Simulation summary

According to ωB97X-D3(BJ), the protolysis reaction NH$_{3}$ + SiH$_{2}$(N(CH$_{3}$)$_{2}$)(NH$_{2}$) → H$_{2}$ + SiH(N(CH$_{3}$)$_{2}$)(NH$_{2}$)$_{2}$ in the gas phase has a Si-N distance (new bond in the first product) of 1.72 Å, a Si-N Mayer bond order (new bond in the first product) of 1.21, a Hirshfeld charge on the Si in the first product of 0.42 e, a H-H distance (new bond in the second product) of 0.76 Å and a H-H Mayer bond order (new bond in the second product) of 1.00.
At the PBEsol level, the band of the O-H stretch of hydrogen-bonded OH bonded to two Al (2 modes per cell) at the reacting site before the step O-H* + RuCp2 → O-Ru(C5H5)* + CpH on hydroxylated α-Al2O3(0001), with 15.3 bridging OH per nm² (1.4 nm² cell) (remark: such values missed their lab check in r2SCAN+rVV10) shows a harmonic wavenumber (intensity-weighted mean) of 3402 cm-1.